r²SCAN+rVV10 gives the (100) surface plane of Li2AgAsS4 in I-42m, tetragonal (thickness t = 13.9 Å) an E_surf of 0.63 J/m2.
PET-OMat-S (machine-learned potential) gives the (11-20) surface of HfPdNiAl in P-6m2 (6.2 Å film) an E_surf of 1.78 J/m2.
DFT (r2SCAN) gives the (100) surface of FeRhNi2 in I4/mmm (7.1 Å film) an E_surf of 2.50 J/m2.
SCAN gives the (11-20) surface plane of Ca2TeCl2 in P-3m1, trigonal (thickness t = 9.0 Å) (remark: doubtful: it includes the strain energy of another functional's geometry) an E_surf of 0.48 J/m2.
DFT (r2SCAN) gives the (010) surface plane of CoPS in Pmn21, orthorhombic (thickness t = 13.1 Å) an E_surf of 1.63 J/m2.
hybrid DFT (HSE06) gives the (110) surface plane of Ba2V2O7 in C2/m, monoclinic (thickness t = 12.3 Å) (remark: doubtful: the cells may differ in a second way, such as a distortion that only some of them made, so their differences needn't come from the stated change) an E_surf of 0.38 J/m2.
HISS gives the (101) surface plane of Sc3NiZn2 in P4/mmm, tetragonal (thickness t = 12.3 Å) (remark: doubtful: it includes the strain energy of another functional's geometry) an E_surf of 1.57 J/m2.
hybrid DFT (HSE06) predicts that the (001) surface plane of Pt4Sn in Imma, orthorhombic (thickness t = 22.0 Å) (remark: doubtful: it includes the strain energy of another functional's geometry) has an E_surf of 1.70 J/m2.
DFT (PBEsol) gives the (0001) surface of ScZr3In3 in P63/m (4.9 Å film) an E_surf of 1.29 J/m2.
DFT (PBEsol) gives the (001) surface plane of Hf2Au8Zn in Immm, orthorhombic (thickness t = 6.3 Å) an E_surf of 1.56 J/m2.
DFT (PBEsol) gives the (11-20) surface of Au3Ag2In4 in P3m1 (6.7 Å film) an E_surf of 0.78 J/m2.
OFR2 predicts that the (11-20) surface plane of HgZn4S3Te2 in R3m, rhombohedral (thickness t = 6.1 Å) (remark: doubtful: it includes the strain energy of another functional's geometry) has an E_surf of 0.31 J/m2.